Calculated properties

| Compound | Symmetry | Case | Functional | d(B–Si) for the 4 closest Si atoms [Å] | Radial force constant k_r between B and each of its 4 nearest Si neighbours [eV/Å²] |
|---|---|---|---|---|---|
| 4H-SiC | P63mc | B on C's site, 4H polytype, quasi-cubic (k) C site, charge -1 | PBEsol | 1.91 | 13.7 |